{"formula": "α-cristobalite SiO₂(101) with 4.9 Si-H groups per nm²", "case": "C atom (in C5H9O2; bonded to 2 C and O) of reacted acetylacetone (enol) (turned into C5H9O2 (with H from the slab, on Si)), coverage 0.61 per nm²", "xc": "r²SCAN ΔSCF on r²SCAN+rVV10 geometries", "remark": "its lab check passed, but had no case like this; other products may be lower", "BE(C 1s) relative to E_vac of the surface prior to adsorption (single-line experimental calibration) [eV]": 291.45}
{"formula": "fluorinated monoclinic HfO₂(1̄11) surface (18.3 F/nm²)", "case": "C atom (bonded to 3 H and N; C-N 1.45 Å; one of 9 alike) of intact adsorbed Ta(NMe2)5, coverage 0.76 per nm²", "xc": "PBEsol ΔSCF on r²SCAN+rVV10 geometries", "remark": "its lab check passed, but had no case like this; the surface is metastable, as it has a lower form; a bond of the surface opens", "BE(C 1s) relative to E_vac of the surface prior to adsorption (single-line experimental calibration) [eV]": 293.46}
{"formula": "β-Si₃N₄(0001) (6.0 NH₂/nm², 6.0 NH/nm²)", "case": "C atom (in C8H20N3W; bonded to N and 3 C; one of 2 alike) of the adsorbed product of the step N-W(NtBu)2(NMe2)* + NH3 → N-W(NtBu)2(NH2)* + HNMe2 (earlier: W(NtBu)2(NMe2)2 binds at N-H and loses NMe2 as HNMe2), coverage 0.67 per nm²", "xc": "PBEsol ΔSCF on r²SCAN+rVV10 geometries", "remark": "its lab check passed, but had no case like this; the product may have lower forms", "BE(C 1s) relative to E_vac of the surface prior to adsorption (single-line experimental calibration) [eV]": 290.24}
{"formula": "surface-hydroxylated (0001) α-Al₂O₃ (areal density of bridging OH = 15.3 nm⁻²)", "case": "C atom (bonded to 3 H and Al; C-Al 1.98 Å; one of 2 alike) of intact adsorbed Al2Me6, coverage 0.73 per nm²", "xc": "PBEsol ΔSCF on r²SCAN+rVV10 geometries", "remark": "its lab check passed, but had no case like this; partly dissociated, with a bond stretched by over 18%", "BE(C 1s) relative to E_vac of the surface prior to adsorption (single-line experimental calibration) [eV]": 287.75}